First-principles data

With r2SCAN, we obtain for YbPb in P4/mmm a superconducting critical temperature Tc at μ* = 0.10 of 0.00 K and a superconducting critical temperature Tc at μ* = 0.16 of 0.00 K.